| Formula | Space group | System | Functional | Remark | Result |
|---|---|---|---|---|---|
| InGeAsS | P3m1 | - | r²SCAN and r²SCAN+rVV10 | - | highest polar longitudinal frequency 301 cm-1 |
| cubic SnBaO3 | Pm-3m | at 600 K | r²SCAN | - | median free path (heat carriers) 6.6 nm; median speed (heat carriers) 3.3 km/s; median lifetime (heat carriers) 2.8 ps |
| PtAg2F6 | P4_2/mnm | - | r²SCAN | has imaginary modes; without LO-TO splitting | top optical phonon 569 cm-1 |
| Hf7CeO16 | P1 | - | r²SCAN | - | vibrational free energy (50 K) 66 meV/atom; vibrational free energy (100 K) 64 meV/atom; vibrational free energy (200 K) 55 meV/atom; vibrational free energy (298 K) 39 meV/atom; vibrational free energy (600 K) -47 meV/atom; vibrational free energy (1000 K) -218 meV/atom |
| hilgardite-1A (Ca2B5O9Cl·H2O) | P1 | holes | r²SCAN + SOC | - | highest power factor over relaxation time (300 K) 11 ×10¹⁰ W/(m K² s); highest power factor over relaxation time (600 K) 13 ×10¹⁰ W/(m K² s); highest power factor over relaxation time (900 K) 11 ×10¹⁰ W/(m K² s) |
| YAu2 | I4/mmm | - | PBEsol + SOC | - | plasma energy 4.7 eV; root mean square Fermi speed 0.69 ×10⁶ m/s; coupling weighted logarithmic mean phonon energy 9.7 meV; coupling weighted root mean square phonon energy 13 meV; lambda times mean square phonon energy 35 meV²; phonon energy below which half of lambda lies 8.7 meV |
| Mg2Li2Si4O11 | P-1 | - | r²SCAN | - | mean phonon frequency (Li) 325 cm-1; mean phonon frequency (Mg) 299 cm-1; mean phonon frequency (Si) 601 cm-1; mean phonon frequency (O) 517 cm-1 |
| BeCd4S5 | I-4 | holes | HSE06 + SOC | - | Seebeck coefficient at 300 K (doping 1e+18 per cm³) 589 μV/K; Seebeck coefficient at 300 K (doping 1e+19 per cm³) 392 μV/K; Seebeck coefficient at 300 K (doping 1e+20 per cm³) 210 μV/K; Seebeck coefficient at 300 K (doping 1e+21 per cm³) 75 μV/K |